Simulation summary

m-HfO2, V_O-Sn_Hf associate, O site with Hf coordination number 3 and average bond distance 2.08 Å, supercell moment 0 μB for charge 0, 1 μB for charge -1; HSE06; ΔQ (0/-1) 3.39 amu^½ Å; largest atomic displacement between the 0 and -1 charge states 0.35 angstrom
Pca21-phase ZrO2 doped with 6.25% Gd and 3.12% Si (cation-site basis) and containing 1.56% compensating O vacancies (O-site basis), 0 GPa, Zr29Gd2SiO63 quasirandom supercell, single configuration, single domain, 1-axis on the long axis, 3-axis on the polarization vector as defined from cubic fluorite; r2SCAN+rVV10 (remark: not checked against measurements); elastic constant C11 329 GPa; elastic constant C22 371 GPa; elastic constant C33 370 GPa; elastic constant C23 128 GPa; elastic constant C13 116 GPa; elastic constant C12 136 GPa
hydroxylated rutile SnO2(110) with 4.7 terminal OH and 4.7 μ-OH per nm², reaction (O)2Sn(NMe2)2* + H2O → (O)2Sn(NMe2)(OH)* + HNMe2 (co-reactant's ligand exchange; following O-H* + Sn(NMe2)4 → O-Sn(NMe2)3* + HNMe2 and then O-H* + O-Sn(NMe2)3* → (O)2Sn(NMe2)2* + HNMe2; the grafted Sn is bonded to two O of the surface), surface cell area 1.29 nm²; ωB97M-V//r2SCAN+rVV10 (remark: r2SCAN+rVV10 missed its lab check on barriers; a lower path may exist; sensitive to the slab's thickness; the starting fragment isn't quite the equation's); E_a from the adsorbed state 0.68 eV; TS energy vs. separated reactants -0.07 eV; backward barrier from the adsorbed products 0.99 eV; overall reaction barrier, maximum energy rise from any state to a subsequent state, including product desorption 0.99 eV
amorphous In-Ga-Zn oxide (In:Ga:Zn = 2:1:1), defect-free; r2SCAN (remark: such values missed their lab check; a learned potential made the glass); mean size of the quadrupole coupling C_Q of ⁶⁷Zn (highest of 7 quenched samples) 26.0 MHz; scatter (1σ) of the mean size of the quadrupole coupling C_Q of ⁶⁷Zn (over 7 quenched samples) 2.3 MHz; mean size of the quadrupole coupling C_Q of ⁷¹Ga (mean over 7 quenched samples) 15.9 MHz; mean size of the quadrupole coupling C_Q of ⁷¹Ga (lowest of 7 quenched samples) 13.9 MHz; mean size of the quadrupole coupling C_Q of ⁷¹Ga (highest of 7 quenched samples) 17.1 MHz; scatter (1σ) of the mean size of the quadrupole coupling C_Q of ⁷¹Ga (over 7 quenched samples) 1.1 MHz
Σ17 (223)[1-10] symmetric tilt grain boundary in CsCl-type RuAl; r2SCAN (remark: not checked against measurements); separation energy 4.16 J/m^2
clean W(110) surface, reaction Hf(NEtMe)4 → C12H31HfN4* + H* (by C-H scission; Hf(NEtMe)4 = tetrakis(ethylmethylamido)hafnium) at a full inhibitor layer of ethanol (bound by EtOH → C2H5O* + ½ H2; 6.7 per nm²), less one molecule per cell,, cell footprint 1.48 nm², gas pressure set to 10 Pa; transition-state theory on r2SCAN+rVV10 (remark: not checked against measurements; assumes that the H is carried off; the reference layer relaxed to a lower form; with estimated vibrations); log10(net TOF / s⁻¹) at 150 °C, without competing reactions -17.0; log10(net TOF / s⁻¹) at 250 °C, without competing reactions -15.1; log10(net TOF / s⁻¹) at 350 °C, without competing reactions -13.8
Cl-terminated Si0.5Ge0.5(100)-(2×1) surface with one Cl per dimer atom, etch step H(g) → H (on its neighbour Si), with the surface's Ge-Si parted (the first reaction of H• near the Ge-Si dimer bond of (*Si)2(*SiCl)GeCl), one Si at the site coordinated before the step to Cl at 2.04 Å and Ge at 2.38, 2.39 and 2.46 Å, 1.22 nm² simulation cell; r2SCAN+rVV10 (remark: not checked against measurements; its electronic state is in doubt; one random arrangement of the alloy); reaction energy from the separated reactants to the product -1.14 eV
atomic N adsorbed on fluorinated α-Al2O3(0001), with 15.3 bridging F per nm², adsorbate density 0.73 nm^-2; HSE06-D3//r2SCAN+rVV10 (remark: not checked against measurements); binding energy to the surface (negative if bound) -0.07 eV; E_ad referenced to 0.5 N2 4.83 eV